Formula  Functional  R_Mo–H (reacting bond in reactant 1) [Å]  Mayer bond order of the reacting Mo-H bond in the first reactant  Hirshfeld charge of Mo in the first reactant [e]
the gas-phase abstraction MoHCp(CO)3 + O → MoCp(CO)3 + OH  ωB97X-D3(BJ)  1.70  0.72  0.30